Calculated properties

Cu2Fe3Ir3 (space group Cmmm, No. 65) ((001) biaxial strain, ε = -2.4%) was studied in HSE06, where its calculated band gap equals 0.00 eV.
Within DD-PBE0, Ca2ScNbO6 (space group Fm-3m) (on the lattice of Sr2ScNbO6) is found to have a calculated band gap of 4.54 eV.